When In2AgAu6Sb in No. 8 is calculated with DFT-PBEsol, the density of states within about 0.4 eV of the Fermi level is 0.287 states/eV per atom.

When Cu4AuAgI4Br4 in No. 44 is calculated with PET-OMat-S (machine-learned potential), the energy of formation is -0.34 eV/atom.

When Bi2Si3S9 in No. 176 is calculated with LAK (remark: doubtful: it includes the strain energy of another functional's geometry), the energy of formation is -0.56 eV/atom.

When W2ReS3Se3 in Cm is calculated with r²SCAN+D3(BJ), the density of states within about 0.2 eV of the Fermi level is 0.485 states/eV per atom.